With binary-encounter-Bethe (BEB) theory on Hartree-Fock orbitals with an ωB97M-V threshold, we obtain for gaseous La(vinyl)Cl2 (name: dichloro(vinyl)lanthanum) (remark: not checked against measurements; Hartree-Fock's electronic state may differ from DFT's) a rate coefficient for ionization by electron impact (Maxwell–Boltzmann distribution, k_BT_e = 2 eV) of 4.5e-16 m³/s, a rate coefficient for ionization by electron impact (Maxwell–Boltzmann distribution, k_BT_e = 3 eV) of 3.8e-15 m³/s, a rate coefficient for ionization by electron impact (Maxwell–Boltzmann distribution, k_BT_e = 5 eV) of 2.4e-14 m³/s and a rate coefficient for ionization by electron impact (Maxwell–Boltzmann distribution, k_BT_e = 10 eV) of 1.2e-13 m³/s.
With dielectric-dependent range-separated hybrid r2SCAN, we obtain for Cl on an outer site of N in free-standing monolayer MoSi2N4 (remark: such values missed their lab check) a charge-state transition level (−1/0) referenced to the VBM of 2.00 eV, a charge-state transition level (−1/0) under the CBM of 0.85 eV and a defect level ε(0/-1) with respect to the vacuum level of -4.03 eV.
With r2SCAN+rVV10//rev-vdW-DF2, we obtain for the SiClI$_{3}$ adsorbate on the Si termination of TiSi(210) (axis convention b < c < a) (remark: the same calculation in rev-vdW-DF2 missed its lab check on binding energies; an adsorbate has partly split; some starts fell apart, so it may be short-lived) a harmonic free energy of adsorption at 10 Pa and 200 °C of -0.85 eV, a harmonic free energy of adsorption at 10 Pa and 300 °C of -0.59 eV and a harmonic free energy of adsorption at 10 Pa and 400 °C of -0.34 eV.
With HSE06 + one-dimensional multiphonon theory, we obtain for an Ir$_\text{i}$ center in α-quartz SiO$_{2}$ (space group P3$_{2}$21) (μ$_{tot}$(q = -1) = 0 μB, μ$_{tot}$(q = -2) = 1 μB, q = -1 in a metastable atomic configuration) (remark: the repulsion is overstated; such values missed their lab check badly, and real capture can be far faster) a direct non-radiative multiphonon capture cross-section for electrons at 300 K, defect initially in charge state -1 of 4.3e-19 cm², a direct non-radiative multiphonon capture cross-section for electrons at 150 K, defect initially in charge state -1 of 2.2e-20 cm², a direct non-radiative multiphonon capture cross-section for electrons at 450 K, defect initially in charge state -1 of 1.6e-18 cm², a C$_{n}$ (300 K, direct multiphonon capture, defect charge q = -1 before capture) of 7.2e-12 cm³/s and an activation energy of the electron capture cross-section near 300 K, charge state -1 of 0.09 eV.